Simulation summary

We ran HSE06+BSE on C3H9ClSi (#11) (at 2 GPa) and found that its binding energy Eb of the lowest-energy direct exciton is 1.548 eV, its energy of the first bright exciton is 6.737 eV and its real part of the complex refractive index at 589 nm with excitonic effects is 1.730. We ran HSE on Na2I3BrF2 (I4mm) and found that its theoretical electronic band gap is 1.78 eV. When CaGe4O9 (#5) (+1% biaxial strain in the (010) plane) is calculated with GGA-PBEsol, the E(ε) − E(0) is 1.339 meV atom⁻¹ and the avg. in-plane stress (+ = tension) is 1.956 GPa. We ran GGA-PBEsol on PtAuO2 (P2/m) (-3% uniaxial strain along [001]) and found that its DOS near EF (about ±0.2 eV) is 0.392 states/eV per atom, its E(ε) − E(0) is 5.660 meV atom⁻¹ and its σ_uniaxial (tensile > 0) is -3.861 GPa. We ran HSE on Li2CaPbCl6 (#146) (+1.5% uniaxial strain along [0001]) and found that its theoretical Eg^dir is 5.341 eV, its E(ε) − E(0) is 0.268 meV atom⁻¹ and its σ_uniaxial (tensile > 0) is 0.325 GPa. We ran WC on CdZn5S6 (#146) (+4.5% uniaxial strain along [11-20], other dimensions held) and found that its theoretical Eg^dir is 1.739 eV. We ran rev-vdW-DF2 on HgB2C8N8 (#164) (at 1 GPa) (remark: doubtful) and found that its hole effective mass (harmonic mean over directions) is 3.876 m0. We ran GFN1-xTB (tight binding) on C7Si5 (Pm) and found that its mean atomic volume is 10.1 Å³ per atom. When an ultrathin sheet of SnS2 (tin(IV) sulfide) (+3% biaxial strain in its plane) is calculated with HSE06@PBE, the CBM depth below vacuum is 5.08 eV. When TaNbCN (#166) is calculated with GGA-PBEsol, the mean atomic volume is 10.8 Å³ per atom. When InGa3BAs5 (#160) is calculated with GGA-PBEsol, the mean atomic volume is 21.9 Å³ per atom. When LiNbRhAl (#216) is calculated with MACE-MPA-0 (machine-learned potential), the lowest optical-branch frequency at the BZ center (negative for an imaginary mode) is 188.9 cm-1. When MgPb2SnS4 (#12) is calculated with GGA-PBEsol, the mean atomic volume is 23.2 Å³ per atom. When corundum-type Mg4Ta2O9 (at 3 GPa) is calculated with r²SCAN (remark: doubtful), the hole effective mass (harmonic mean over directions) is 1.305 m0. We ran SevenNet-0 (machine-learned potential) on TiCoNi2 (P4/mmm) and found that its lowest optical-branch frequency at the BZ center (negative for an imaginary mode) is 146.2 cm-1. Experimentally, NO2 (ionic nitrosonium nitrate, orthorhombic, Pna21) has a bulk modulus of 45.2 GPa (298 K, Birch-Murnaghan fit, extrapolated to zero pressure, X-ray diffraction compression). When NO2 (nitrogen dioxide) (#2) (at 4.5 GPa) is calculated with HSE06+D3, the bulk modulus K is 35 GPa.